DFT results

As6Ge5O25 [R-3]
functional: r2SCAN+rVV10
electron effective mass: 0.49 electron masses

lithium aluminum disulfide [I-42d]
functional: r2SCAN, without spin-orbit coupling, over all directions
electron effective mass: 0.43 electron masses

boron nitride [R3m]
functional: r2SCAN+rVV10, without spin-orbit coupling, over all directions
electron effective mass: 0.49 electron masses

Nd2O9Si3 [P6_3/mcm]
functional: HSE06 with spin-orbit coupling where it matters, over all directions
remark: without spin-orbit coupling
electron effective mass: 0.64 electron masses

HoAsO4 [I41/amd]
functional: r2SCAN+rVV10
electron effective mass: 0.46 electron masses

Zn2TiO4 [I-42d]
functional: r2SCAN+rVV10, without spin-orbit coupling, over all directions
electron effective mass: 0.55 electron masses

B2BaBiKO6 [C2/m]
functional: r2SCAN+rVV10
electron effective mass: 0.72 electron masses

Ca4MgSn5F30 [P-1]
functional: r²SCAN
electron effective mass: 0.77 electron masses

AgSe7SiY3 [R3]
functional: r2SCAN+rVV10, without spin-orbit coupling, over all directions
electron effective mass: 0.76 electron masses

Na3NbSe4 [P-421c]
functional: r2SCAN+rVV10
electron effective mass: 1.20 electron masses

rock-salt BaO [Fm-3m]
functional: HSE06 with spin-orbit coupling where it matters, over all directions
electron effective mass: 0.50 electron masses
experimental value: BaO (phase not stated): electron mass = 0.59 m_e (600 K, Hall mobility)

Al5Ga2IrO12 [P-1], carriers: electrons
functional: HSE06 with spin-orbit coupling where it matters, over all directions
electron effective mass: 0.38 electron masses

AlBeCuMgS4 [P2_1]
functional: r2SCAN, without spin-orbit coupling, over all directions
electron effective mass: 0.38 electron masses

GaNaSe2 [I-42d]
functional: r2SCAN+rVV10, without spin-orbit coupling, over all directions
electron effective mass: 0.24 electron masses

Zn2GeO4 [R-3]
functional: r2SCAN+rVV10
electron effective mass: 0.31 electron masses

silicon carbide [Aem2]
functional: r2SCAN, without spin-orbit coupling, over all directions
electron effective mass: 0.39 electron masses
experimental value: SiC (alpha, wurtzite, P63mc): electron mass = 0.6 m_e (300 K)

O48Pb15TeZr16 [P1]
functional: r2SCAN, without spin-orbit coupling, over all directions
electron effective mass: 0.45 electron masses

LiO6SbSnZn [R3]
functional: r2SCAN+rVV10
electron effective mass: 0.31 electron masses

hexagonal GaInO3 [P6_3/mmc]
functional: HSE06 with spin-orbit coupling where it matters, over all directions
electron effective mass: 0.24 electron masses

As3Ho2O12Tl [I4_1/a]
functional: r2SCAN+rVV10
electron effective mass: 0.44 electron masses

gallium trichloride [Cmce]
functional: r²SCAN
electron effective mass: 0.69 electron masses

cadmium fluoride [P4_2/mnm]
functional: r2SCAN+rVV10
electron effective mass: 0.45 electron masses
experimental value: CdF2 (Fm-3m): electron mass = 0.4 m_e

Ga5IrSi3O15 [P21/m]
functional: HSE06 with spin-orbit coupling where it matters, over all directions
electron effective mass: 0.40 electron masses

strontium orthogermanate [I4/mmm], carriers: electrons
functional: HSE06 with spin-orbit coupling where it matters, over all directions
electron effective mass: 0.41 electron masses